First-principles data

r²SCAN gives an YTi2Al4(100) slab (I4/mmm, #139) (terminated by 2 Al over YTi2) an E_vac − EF of 4.4 eV. r²SCAN+rVV10 predicts that the (111) surface of La3AlO (Pm-3m) (ending in O over La3Al) has an E_vac − EF of 3.5 eV. r²SCAN predicts that a trigonal V6C5(10-10) slab (terminated by V4C4 over 2 V) has an E_vac − EF of 3.7 eV. r²SCAN predicts that a (010) slab of Co2B (dicobalt boride) (Fddd, #70) (terminated by Co over Co2B2) has an E_vac − EF of 4.5 eV.